DFT results

1. cubic LiScPtZn intermetallic (space group F-43m, No. 216): r²SCAN ΔH_f -0.73 eV atom⁻¹